Relaxed structures from a DFT study of Al(CH3)2Cl adsorbed on Al/Rh-terminated RhAl(110) precovered with 11.9 F per nm²

They can include metastable forms and reference structures, such as a clean host or a free molecule. Learned potentials proposed many of the starting structures, and made any amorphous part.

A slab (Al32F12Rh32), relaxed in rev-vdW-DF2 with the first 32 atoms held:
76
Lattice="10.3569 0 0 -3.4523 9.7646 0 0 0 22.5" pbc="T T F"
Rh 0.863 1.221 6
Al 3.452 1.221 6
Rh 6.042 1.221 6
Al 8.631 1.221 6
Al 0 3.662 6
Rh 2.589 3.662 6
Al 5.178 3.662 6
Rh 7.768 3.662 6
Rh -0.863 6.103 6
Al 1.726 6.103 6
Rh 4.315 6.103 6
Al 6.905 6.103 6
Al -1.726 8.544 6
Rh 0.863 8.544 6
Al 3.452 8.544 6
Rh 6.042 8.544 6
Al 0 0 8.114
Rh 2.589 0 8.114
Al 5.178 0 8.114
Rh 7.768 0 8.114
Rh -0.863 2.441 8.114
Al 1.726 2.441 8.114
Rh 4.315 2.441 8.114
Al 6.905 2.441 8.114
Al -1.726 4.882 8.114
Rh 0.863 4.882 8.114
Al 3.452 4.882 8.114
Rh 6.042 4.882 8.114
Rh -2.589 7.324 8.114
Al 0 7.324 8.114
Rh 2.589 7.324 8.114
Al 5.179 7.324 8.114
Al 3.452 8.544 10.147
Rh 0.828 1.225 10.2
Al 3.414 1.247 10.228
Rh 6.003 1.232 10.225
Al 8.632 1.222 10.225
Rh 7.762 3.636 10.173
Al 0 3.662 10.205
Rh 2.595 3.688 10.173
Al 5.178 3.662 10.201
Rh -0.828 6.099 10.199
Al 1.725 6.101 10.225
Rh 4.354 6.092 10.224
Al 6.943 6.076 10.228
Al -1.726 8.544 10.174
Rh 6.059 8.525 10.206
Rh 0.846 8.563 10.205
Rh 4.301 2.45 12.148
Rh 6.054 4.874 12.148
Rh 2.559 7.421 12.103
Rh 4.343 9.67 12.103
Rh 2.462 0.065 12.151
Rh -0.88 2.494 12.16
Rh 0.878 4.831 12.159
Rh -2.463 7.26 12.152
Al 5.069 0.016 12.541
Al 6.913 2.274 12.544
Al 3.442 5.05 12.541
Al 5.287 7.307 12.538
Al 10.316 0.015 12.665
Al 0.04 7.311 12.666
F 6.108 0.922 13.762
F 1.22 3.292 13.81
F 6.712 3.478 13.792
F 3.643 3.85 13.791
F -1.221 4.032 13.812
F 4.243 6.408 13.759
F 6.281 8.289 13.784
F 0.614 8.806 13.785
Al 1.881 1.711 13.959
Al -1.88 5.615 13.959
F 0.261 0.902 14.279
F -0.258 6.422 14.279
F 2.855 1.429 15.269
F 7.504 5.898 15.27

A slab (Al32F12Rh32), relaxed in rev-vdW-DF2 with the first 32 atoms held:
76
Lattice="10.3569 0 0 -3.4523 9.7646 0 0 0 22.5" pbc="T T F"
Rh 0.863 1.221 6
Al 3.452 1.221 6
Rh 6.042 1.221 6
Al 8.631 1.221 6
Al 0 3.662 6
Rh 2.589 3.662 6
Al 5.178 3.662 6
Rh 7.768 3.662 6
Rh -0.863 6.103 6
Al 1.726 6.103 6
Rh 4.315 6.103 6
Al 6.905 6.103 6
Al -1.726 8.544 6
Rh 0.863 8.544 6
Al 3.452 8.544 6
Rh 6.042 8.544 6
Al 0 0 8.114
Rh 2.589 0 8.114
Al 5.178 0 8.114
Rh 7.768 0 8.114
Rh -0.863 2.441 8.114
Al 1.726 2.441 8.114
Rh 4.315 2.441 8.114
Al 6.905 2.441 8.114
Al -1.726 4.882 8.114
Rh 0.863 4.882 8.114
Al 3.452 4.882 8.114
Rh 6.042 4.882 8.114
Rh -2.589 7.324 8.114
Al 0 7.324 8.114
Rh 2.589 7.324 8.114
Al 5.179 7.324 8.114
Rh 0.845 1.25 10.23
Al 3.452 1.223 10.182
Rh 6.023 1.25 10.229
Al 8.63 1.224 10.182
Rh 2.565 3.647 10.181
Rh 7.744 3.648 10.181
Rh -0.857 6.095 10.173
Al 1.741 6.084 10.183
Rh 4.321 6.095 10.173
Al 6.919 6.084 10.183
Al -1.72 8.54 10.204
Rh 0.89 8.534 10.196
Al 3.458 8.54 10.203
Rh 6.069 8.534 10.196
Al -0.034 3.687 10.27
Al 5.144 3.687 10.27
Rh -2.504 7.246 12.104
Rh 2.675 7.246 12.103
Rh -0.761 9.702 12.108
Rh 4.417 9.703 12.108
Rh 4.285 2.382 12.172
Rh 9.464 2.382 12.172
Rh 0.793 4.992 12.182
Rh 5.969 4.993 12.182
Al 1.556 2.464 12.542
Al 6.735 2.466 12.542
Al -3.415 9.706 12.519
Al 1.764 9.706 12.518
Al 0.058 7.394 12.805
Al 5.235 7.394 12.807
F 1.067 0.943 13.705
F 6.245 0.946 13.705
F 2.78 2.888 13.731
F 7.96 2.89 13.731
F 1.342 8.452 13.84
F 6.517 8.453 13.841
F 2.501 5.403 13.872
F 7.681 5.406 13.87
Al -0.994 4.985 13.989
Al 4.183 4.987 13.99
F -0.503 6.718 14.422
F 4.672 6.72 14.424
F -0.444 4.066 15.258
F 4.735 4.067 15.257

A slab (Al32F12Rh32), relaxed in rev-vdW-DF2 with the first 32 atoms held:
76
Lattice="10.3569 0 0 -3.4523 9.7646 0 0 0 22.5" pbc="T T F"
Rh 0.863 1.221 6
Al 3.452 1.221 6
Rh 6.042 1.221 6
Al 8.631 1.221 6
Al 0 3.662 6
Rh 2.589 3.662 6
Al 5.178 3.662 6
Rh 7.768 3.662 6
Rh -0.863 6.103 6
Al 1.726 6.103 6
Rh 4.315 6.103 6
Al 6.905 6.103 6
Al -1.726 8.544 6
Rh 0.863 8.544 6
Al 3.452 8.544 6
Rh 6.042 8.544 6
Al 0 0 8.114
Rh 2.589 0 8.114
Al 5.178 0 8.114
Rh 7.768 0 8.114
Rh -0.863 2.441 8.114
Al 1.726 2.441 8.114
Rh 4.315 2.441 8.114
Al 6.905 2.441 8.114
Al -1.726 4.882 8.114
Rh 0.863 4.882 8.114
Al 3.452 4.882 8.114
Rh 6.042 4.882 8.114
Rh -2.589 7.324 8.114
Al 0 7.324 8.114
Rh 2.589 7.324 8.114
Al 5.179 7.324 8.114
Rh 0.84 1.249 10.239
Al 3.447 1.227 10.175
Rh 6.016 1.234 10.177
Al 8.603 1.235 10.167
Rh 2.588 3.668 10.232
Rh 7.77 3.663 10.151
Rh -0.839 6.093 10.182
Al 1.729 6.112 10.187
Rh 4.334 6.074 10.245
Al 6.928 6.085 10.176
Al -1.73 8.528 10.191
Rh 6.032 8.547 10.207
Rh 0.854 8.552 10.169
Al 3.443 8.553 10.198
Al -0.024 3.681 10.273
Al 5.211 3.651 10.289
Rh 7.69 0.073 12.097
Rh -2.551 7.282 12.108
Rh 2.473 7.427 12.113
Rh -0.863 9.743 12.087
Rh 4.34 2.354 12.186
Rh 9.37 2.408 12.155
Rh 0.825 4.964 12.187
Rh 6.135 4.956 12.188
Al 5.189 7.414 12.456
Al 6.887 9.686 12.483
Al 1.523 2.425 12.604
Al 3.638 4.926 12.581
Al 5.184 0.011 12.833
Al -0.022 7.326 12.803
F 4.288 6.478 13.713
F 5.935 8.618 13.737
F 0.575 1.074 13.755
F 2.757 2.351 13.842
F 7.826 2.379 13.779
F 2.412 4.83 13.824
F 7.685 4.98 13.805
Al 6.101 2.486 13.945
Al -0.947 4.832 13.938
F 0.508 8.806 13.914
F 5.871 0.729 14.417
F -0.67 6.586 14.391
F 5.61 3.445 15.21
F -0.45 3.88 15.205

A slab (Al32F12Rh32), relaxed in rev-vdW-DF2 with the first 32 atoms held:
76
Lattice="10.3569 0 0 -3.4523 9.7646 0 0 0 22.5" pbc="T T F"
Rh 0.863 1.221 6
Al 3.452 1.221 6
Rh 6.042 1.221 6
Al 8.631 1.221 6
Al 0 3.662 6
Rh 2.589 3.662 6
Al 5.178 3.662 6
Rh 7.768 3.662 6
Rh -0.863 6.103 6
Al 1.726 6.103 6
Rh 4.315 6.103 6
Al 6.905 6.103 6
Al -1.726 8.544 6
Rh 0.863 8.544 6
Al 3.452 8.544 6
Rh 6.042 8.544 6
Al 0 0 8.114
Rh 2.589 0 8.114
Al 5.178 0 8.114
Rh 7.768 0 8.114
Rh -0.863 2.441 8.114
Al 1.726 2.441 8.114
Rh 4.315 2.441 8.114
Al 6.905 2.441 8.114
Al -1.726 4.882 8.114
Rh 0.863 4.882 8.114
Al 3.452 4.882 8.114
Rh 6.042 4.882 8.114
Rh -2.589 7.324 8.114
Al 0 7.324 8.114
Rh 2.589 7.324 8.114
Al 5.179 7.324 8.114
Rh -0.856 6.105 10.137
Rh 0.83 1.228 10.227
Al 3.456 1.208 10.196
Rh 6.037 1.216 10.179
Al -0.033 3.672 10.172
Rh 2.565 3.667 10.219
Al 5.184 3.654 10.194
Rh 7.748 3.684 10.16
Al 1.724 6.108 10.237
Rh 4.333 6.095 10.233
Al -1.704 8.549 10.17
Rh 0.897 8.522 10.196
Al 3.465 8.537 10.167
Al 8.603 1.258 10.263
Al 6.923 6.068 10.263
Rh 6.082 8.517 10.257
Rh 7.692 0.016 12.142
Rh 4.286 2.435 12.098
Rh 0.696 4.955 12.116
Rh -0.753 9.655 12.112
Rh -0.849 2.535 12.184
Rh 5.986 4.823 12.176
Rh -2.299 7.185 12.156
Rh 2.642 7.355 12.154
Al 10.295 0.123 12.485
Al 1.716 2.373 12.47
Al 5.513 7.309 12.538
Al 3.215 4.818 12.589
Al 5.19 0.083 12.733
Al 0.157 7.361 12.921
F 1.109 1.032 13.689
F 6.871 3.451 13.676
F 6.62 8.527 13.675
F 2.164 3.562 13.77
F 4.289 7.489 13.761
Al 7.245 1.767 13.853
F 4.37 4.929 13.875
F -0.997 4.042 14.005
Al -1.783 5.58 14.042
F 1.272 8.507 13.969
F 5.529 1.216 14.207
F -0.342 6.592 14.544
F 8.167 1.442 15.199
F 7.412 5.812 15.204

A slab (Al33C2ClF12H6Rh32), relaxed in rev-vdW-DF2 with the first 32 atoms held:
86
Lattice="10.3569 0 0 -3.4523 9.7646 0 0 0 27.5" pbc="T T F"
Rh 0.863 1.221 6
Al 3.452 1.221 6
Rh 6.042 1.221 6
Al 8.631 1.221 6
Al 0 3.662 6
Rh 2.589 3.662 6
Al 5.178 3.662 6
Rh 7.768 3.662 6
Rh -0.863 6.103 6
Al 1.726 6.103 6
Rh 4.315 6.103 6
Al 6.905 6.103 6
Al -1.726 8.544 6
Rh 0.863 8.544 6
Al 3.452 8.544 6
Rh 6.042 8.544 6
Al 0 0 8.114
Rh 2.589 0 8.114
Al 5.178 0 8.114
Rh 7.768 0 8.114
Rh -0.863 2.441 8.114
Al 1.726 2.441 8.114
Rh 4.315 2.441 8.114
Al 6.905 2.441 8.114
Al -1.726 4.882 8.114
Rh 0.863 4.882 8.114
Al 3.452 4.882 8.114
Rh 6.042 4.882 8.114
Rh -2.589 7.324 8.114
Al 0 7.324 8.114
Rh 2.589 7.324 8.114
Al 5.179 7.324 8.114
Rh 2.594 3.644 10.149
Rh 4.333 6.107 10.147
Rh 0.877 1.206 10.171
Al 3.426 1.201 10.248
Rh 6.021 1.211 10.214
Al 8.644 1.195 10.216
Al 5.191 3.624 10.248
Rh 7.769 3.622 10.234
Al -0.005 3.687 10.188
Rh -0.864 6.106 10.187
Al 1.741 6.115 10.196
Rh 0.896 8.544 10.187
Rh 6.071 8.513 10.173
Al -1.73 8.558 10.23
Al 3.487 8.572 10.236
Al 6.932 6.048 10.299
Rh 0.958 4.791 12.131
Rh -0.61 2.343 12.152
Rh 4.218 2.418 12.181
Rh -2.581 7.344 12.173
Rh 2.681 7.302 12.161
Rh -0.722 9.625 12.188
Rh 4.504 9.762 12.184
Al 3.386 4.891 12.287
Rh 5.837 4.884 12.259
Al 0.048 7.237 12.367
Al 5.316 0.125 12.546
Al 5.202 7.359 12.482
Al 7.327 2.871 12.718
F 6.376 1.623 13.602
Al 1.214 2.905 13.834
Al 10.002 0.533 13.878
F 1.896 8.865 13.946
F -2.687 8.981 13.863
F -0.007 6.405 14.028
F 2.9 2.739 14.136
F 8.378 3.607 14.11
F 7.951 6.107 14.054
F 5.255 7.423 14.297
Cl 5.489 4.438 14.691
F 8.622 0.297 14.821
Al -1.165 5.143 14.801
H 2.479 6.105 14.777
F 0.383 4.115 14.893
F 0.701 1.563 14.95
C 2.887 6.288 15.791
Al 4.836 6.42 15.771
H 2.417 7.219 16.145
F -1.381 5.306 16.431
H 2.53 5.466 16.431
H 7.1 6.831 16.92
C 6.043 6.883 17.214
H 5.829 7.91 17.554
H 5.912 6.219 18.082

A slab (Al33C2ClF12H6Rh32), relaxed in rev-vdW-DF2 with the first 32 atoms held:
86
Lattice="10.3569 0 0 -3.4523 9.7646 0 0 0 27.5" pbc="T T F"
Rh 0.863 1.221 6
Al 3.452 1.221 6
Rh 6.042 1.221 6
Al 8.631 1.221 6
Al 0 3.662 6
Rh 2.589 3.662 6
Al 5.178 3.662 6
Rh 7.768 3.662 6
Rh -0.863 6.103 6
Al 1.726 6.103 6
Rh 4.315 6.103 6
Al 6.905 6.103 6
Al -1.726 8.544 6
Rh 0.863 8.544 6
Al 3.452 8.544 6
Rh 6.042 8.544 6
Al 0 0 8.114
Rh 2.589 0 8.114
Al 5.178 0 8.114
Rh 7.768 0 8.114
Rh -0.863 2.441 8.114
Al 1.726 2.441 8.114
Rh 4.315 2.441 8.114
Al 6.905 2.441 8.114
Al -1.726 4.882 8.114
Rh 0.863 4.882 8.114
Al 3.452 4.882 8.114
Rh 6.042 4.882 8.114
Rh -2.589 7.324 8.114
Al 0 7.324 8.114
Rh 2.589 7.324 8.114
Al 5.179 7.324 8.114
Rh 0.892 1.188 10.176
Al 3.439 1.246 10.231
Rh 6.054 1.228 10.164
Al 8.645 1.211 10.195
Rh 7.747 3.625 10.212
Al -0.019 3.662 10.183
Rh 2.604 3.672 10.193
Al 5.175 3.664 10.237
Rh -0.873 6.123 10.187
Al 1.722 6.106 10.184
Rh 4.314 6.111 10.197
Al 3.471 8.548 10.217
Rh 6.07 8.513 10.229
Rh 0.86 8.555 10.151
Al 6.92 6.041 10.284
Al -1.704 8.524 10.273
Rh -0.668 2.366 12.13
Rh 0.865 4.816 12.083
Rh 2.443 7.381 12.142
Rh 7.853 0.013 12.156
Rh 4.459 2.342 12.17
Rh 7.755 7.258 12.217
Rh -0.727 9.747 12.188
Rh 5.854 4.908 12.271
Al 1.809 9.747 12.305
Al 0.075 0.031 12.451
Al 5.093 7.36 12.537
Al 3.369 4.801 12.568
Al 7.102 2.707 12.654
Al 0.002 7.236 12.886
Al 1.34 2.695 13.585
F 6.781 1.405 13.816
F 3.02 5.989 13.828
F 2.986 3.426 13.852
F 8.434 3.377 13.909
F -2.038 5.921 13.929
F 7.101 8.908 13.922
F 1.903 1.148 14.077
F 0.307 5.798 14.182
F -0.168 8.341 14.19
F 4.983 7.513 14.336
Cl 5.74 4.578 14.713
Al -1.032 4.713 14.773
F 0.387 3.434 14.911
Al 5.226 6.576 15.909
H 7.629 7.513 16.039
F -1.41 4.78 16.375
H 3.022 5.336 16.461
H 2.795 7.091 16.519
C 3.498 6.279 16.768
C 6.833 7.266 16.755
H 6.58 8.191 17.301
H 7.243 6.551 17.483
H 3.607 6.261 17.864

A slab (Al33C2ClF12H6Rh32), relaxed in rev-vdW-DF2 with the first 32 atoms held:
86
Lattice="10.3569 0 0 -3.4523 9.7646 0 0 0 27.5" pbc="T T F"
Rh 0.863 1.221 6
Al 3.452 1.221 6
Rh 6.042 1.221 6
Al 8.631 1.221 6
Al 0 3.662 6
Rh 2.589 3.662 6
Al 5.178 3.662 6
Rh 7.768 3.662 6
Rh -0.863 6.103 6
Al 1.726 6.103 6
Rh 4.315 6.103 6
Al 6.905 6.103 6
Al -1.726 8.544 6
Rh 0.863 8.544 6
Al 3.452 8.544 6
Rh 6.042 8.544 6
Al 0 0 8.114
Rh 2.589 0 8.114
Al 5.178 0 8.114
Rh 7.768 0 8.114
Rh -0.863 2.441 8.114
Al 1.726 2.441 8.114
Rh 4.315 2.441 8.114
Al 6.905 2.441 8.114
Al -1.726 4.882 8.114
Rh 0.863 4.882 8.114
Al 3.452 4.882 8.114
Rh 6.042 4.882 8.114
Rh -2.589 7.324 8.114
Al 0 7.324 8.114
Rh 2.589 7.324 8.114
Al 5.179 7.324 8.114
Rh 0.873 8.549 10.144
Rh 0.897 1.189 10.181
Al 3.454 1.22 10.235
Rh 6.053 1.213 10.188
Al 8.641 1.217 10.185
Rh 7.747 3.636 10.208
Al -0.02 3.655 10.172
Rh 2.612 3.662 10.19
Al 5.178 3.659 10.232
Rh -0.886 6.117 10.182
Al 1.738 6.109 10.177
Rh 4.317 6.115 10.196
Rh 6.075 8.517 10.224
Al 3.46 8.57 10.228
Al 6.916 6.051 10.288
Al -1.708 8.534 10.265
Rh 0.877 4.808 12.049
Rh 7.892 0.012 12.149
Rh -0.675 2.369 12.122
Rh 2.465 7.411 12.124
Rh 4.465 2.308 12.154
Rh 7.756 7.275 12.233
Rh -0.628 9.655 12.204
Rh 5.849 4.904 12.268
Al 0.148 0.06 12.468
Al -0.022 7.235 12.477
Al 5.084 7.357 12.534
Al 7.119 2.722 12.613
Al 3.374 4.775 12.57
Al 5.344 0.032 12.986
Al 1.337 2.715 13.553
F 6.741 1.38 13.783
F 2.997 3.371 13.842
F 2.955 5.943 13.817
F 8.421 3.393 13.911
F 8.111 5.905 13.949
F 7.076 8.869 13.912
F 0.121 6.093 14.042
F 1.818 1.129 14.052
F 4.943 7.483 14.332
F 1.576 9.268 14.558
Cl 5.642 4.528 14.705
Al -1.07 4.832 14.702
F 0.421 3.641 14.802
Al 5.11 6.529 15.907
H 7.5 7.483 16.091
F -1.342 4.887 16.327
H 2.668 7.061 16.412
H 2.896 5.303 16.456
C 3.36 6.262 16.727
C 6.71 7.187 16.795
H 6.447 8.074 17.395
H 7.134 6.438 17.48
H 3.439 6.301 17.825

A slab (Al33C2ClF12H6Rh32), relaxed in rev-vdW-DF2 with the first 32 atoms held:
86
Lattice="10.3569 0 0 -3.4523 9.7646 0 0 0 27.5" pbc="T T F"
Rh 0.863 1.221 6
Al 3.452 1.221 6
Rh 6.042 1.221 6
Al 8.631 1.221 6
Al 0 3.662 6
Rh 2.589 3.662 6
Al 5.178 3.662 6
Rh 7.768 3.662 6
Rh -0.863 6.103 6
Al 1.726 6.103 6
Rh 4.315 6.103 6
Al 6.905 6.103 6
Al -1.726 8.544 6
Rh 0.863 8.544 6
Al 3.452 8.544 6
Rh 6.042 8.544 6
Al 0 0 8.114
Rh 2.589 0 8.114
Al 5.178 0 8.114
Rh 7.768 0 8.114
Rh -0.863 2.441 8.114
Al 1.726 2.441 8.114
Rh 4.315 2.441 8.114
Al 6.905 2.441 8.114
Al -1.726 4.882 8.114
Rh 0.863 4.882 8.114
Al 3.452 4.882 8.114
Rh 6.042 4.882 8.114
Rh -2.589 7.324 8.114
Al 0 7.324 8.114
Rh 2.589 7.324 8.114
Al 5.179 7.324 8.114
Rh 0.843 1.221 10.227
Al 3.447 1.215 10.155
Rh 6.043 1.185 10.181
Al 8.597 1.252 10.2
Al -0.009 3.664 10.205
Rh 2.588 3.658 10.184
Al 5.198 3.654 10.214
Rh 7.757 3.708 10.193
Rh -0.868 6.112 10.217
Al 1.747 6.089 10.185
Rh 4.319 6.118 10.164
Al 6.906 6.131 10.228
Al -1.731 8.533 10.2
Rh 0.877 8.511 10.202
Rh 6.022 8.574 10.217
Al 3.441 8.54 10.269
Rh 4.287 2.426 12.087
Rh 9.452 2.49 12.138
Rh 0.897 4.87 12.104
Rh -0.758 9.734 12.092
Rh 7.736 0.073 12.19
Rh 5.857 4.975 12.153
Rh 2.567 7.227 12.171
Rh -2.61 7.38 12.222
Al 0.109 0.05 12.532
Al 1.755 2.495 12.526
Al 8.505 4.891 12.623
Al 5.125 7.342 12.578
Al -0.066 7.301 12.669
Al 1.763 9.695 12.698
F 7.677 1.956 13.575
Al 3.796 4.463 13.585
F 1.173 1.171 13.705
F -0.544 5.786 13.787
F 0.841 8.365 13.919
F 5.896 9.642 13.866
F 5.387 1.22 14.088
F 2.4 3.36 14.07
F 7.404 4.311 14.077
F 2.956 5.853 14.137
H 7.392 7.174 14.098
F 5.042 7.342 14.393
Al 6.499 2.716 14.635
F 4.96 3.68 14.766
H -2.227 8.765 14.826
C -2.526 7.725 15
H -1.696 7.138 15.405
Al 6.041 7.635 15.958
F 6.925 2.38 16.187
H 8.955 0.355 16.469
Cl 5.906 5.715 16.906
C 5.3 9.148 16.938
H 4.206 9.04 17.024
H 5.704 9.166 17.961

A slab (Al33C2ClF12H6Rh32), relaxed in rev-vdW-DF2 with the first 32 atoms held:
86
Lattice="10.3569 0 0 -3.4523 9.7646 0 0 0 27.5" pbc="T T F"
Rh 0.863 1.221 6
Al 3.452 1.221 6
Rh 6.042 1.221 6
Al 8.631 1.221 6
Al 0 3.662 6
Rh 2.589 3.662 6
Al 5.178 3.662 6
Rh 7.768 3.662 6
Rh -0.863 6.103 6
Al 1.726 6.103 6
Rh 4.315 6.103 6
Al 6.905 6.103 6
Al -1.726 8.544 6
Rh 0.863 8.544 6
Al 3.452 8.544 6
Rh 6.042 8.544 6
Al 0 0 8.114
Rh 2.589 0 8.114
Al 5.178 0 8.114
Rh 7.768 0 8.114
Rh -0.863 2.441 8.114
Al 1.726 2.441 8.114
Rh 4.315 2.441 8.114
Al 6.905 2.441 8.114
Al -1.726 4.882 8.114
Rh 0.863 4.882 8.114
Al 3.452 4.882 8.114
Rh 6.042 4.882 8.114
Rh -2.589 7.324 8.114
Al 0 7.324 8.114
Rh 2.589 7.324 8.114
Al 5.179 7.324 8.114
Al -0.029 3.677 10.148
Rh 0.876 1.211 10.243
Al 3.475 1.169 10.195
Rh 6.064 1.21 10.154
Al 8.642 1.224 10.187
Rh 2.624 3.651 10.23
Al 5.195 3.676 10.198
Rh 7.734 3.662 10.184
Rh -0.91 6.133 10.196
Al 1.736 6.102 10.213
Rh 4.314 6.115 10.198
Rh 0.88 8.512 10.161
Rh 6.064 8.53 10.212
Al 3.433 8.566 10.22
Al 6.933 6.093 10.341
Al -1.724 8.539 10.27
Rh 7.746 0.104 12.102
Rh 4.473 2.276 12.1
Rh -0.82 2.492 12.078
Rh 0.752 4.835 12.083
Rh 2.56 7.354 12.145
Rh -0.605 9.643 12.185
Rh 5.889 4.863 12.262
Al 1.787 2.444 12.444
Rh -2.557 7.441 12.402
Al -0.007 7.219 12.544
Al 5.187 7.369 12.451
Al 0.104 0.039 12.569
Al 3.397 4.805 12.566
Al 6.942 2.526 12.741
F 1.162 1.254 13.664
F 2.86 3.318 13.663
F 8.302 3.484 13.71
F 9.228 0.171 13.832
Al 5.024 0.545 13.859
F 3 5.891 13.871
F 2.32 8.768 13.991
Al -0.828 4.897 14.162
F 6.495 1.583 14.298
F 0.033 6.562 14.291
F 5.228 7.399 14.267
H -1.482 8.989 14.404
C -2.299 8.245 14.503
Cl 5.615 4.53 14.653
F 0.236 3.923 15.008
H -3.099 8.823 14.993
F 3.884 0.723 15.074
Al 6.655 6.554 15.108
F 8.23 5.493 15.197
H -1.798 7.608 15.252
C 6.311 6.919 16.983
H 5.248 6.743 17.209
H 6.535 7.959 17.265
H 6.904 6.262 17.635

A slab (Al32F12Rh32), relaxed in rev-vdW-DF2 with the first 32 atoms held:
76
Lattice="10.3569 0 0 -3.4523 9.7646 0 0 0 27.5" pbc="T T F"
Rh 0.863 1.221 6
Al 3.452 1.221 6
Rh 6.042 1.221 6
Al 8.631 1.221 6
Al 0 3.662 6
Rh 2.589 3.662 6
Al 5.178 3.662 6
Rh 7.768 3.662 6
Rh -0.863 6.103 6
Al 1.726 6.103 6
Rh 4.315 6.103 6
Al 6.905 6.103 6
Al -1.726 8.544 6
Rh 0.863 8.544 6
Al 3.452 8.544 6
Rh 6.042 8.544 6
Al 0 0 8.114
Rh 2.589 0 8.114
Al 5.178 0 8.114
Rh 7.768 0 8.114
Rh -0.863 2.441 8.114
Al 1.726 2.441 8.114
Rh 4.315 2.441 8.114
Al 6.905 2.441 8.114
Al -1.726 4.882 8.114
Rh 0.863 4.882 8.114
Al 3.452 4.882 8.114
Rh 6.042 4.882 8.114
Rh -2.589 7.324 8.114
Al 0 7.324 8.114
Rh 2.589 7.324 8.114
Al 5.179 7.324 8.114
Rh 0.871 1.218 10.227
Al 3.474 1.186 10.185
Rh 6.057 1.229 10.182
Al 8.638 1.224 10.221
Al -0.044 3.671 10.163
Rh 2.587 3.65 10.217
Al 5.183 3.665 10.211
Rh 7.726 3.656 10.18
Rh -0.858 6.101 10.157
Rh 4.326 6.094 10.241
Al 6.92 6.074 10.239
Al -1.699 8.547 10.211
Rh 0.905 8.519 10.176
Rh 6.079 8.527 10.221
Al 3.454 8.563 10.205
Al 1.741 6.086 10.255
Rh 4.412 2.295 12.122
Rh -0.855 2.488 12.139
Rh 0.77 4.794 12.106
Rh -0.68 9.679 12.147
Rh 4.388 9.717 12.142
Rh 6.027 4.869 12.189
Rh -2.396 7.183 12.151
Rh 2.677 7.362 12.167
Al 0.034 0.06 12.477
Al 1.732 2.372 12.485
Al 3.425 4.711 12.505
Al 0.115 7.338 12.506
Al 6.882 2.306 12.635
Al 5.35 7.447 12.592
F 1.062 1.097 13.703
F 2.802 3.203 13.702
F 7.257 3.697 13.666
F 6.667 8.526 13.728
Al 4.897 0.434 13.808
F 2.917 5.734 13.809
F 5.369 6.285 13.875
F 1.989 8.554 13.943
F -0.583 4.273 14.048
F 6.573 1.151 14.115
Al -1.524 5.72 14.103
F -0.091 6.85 14.282
F 3.91 0.806 15.095
F 7.861 5.938 15.418
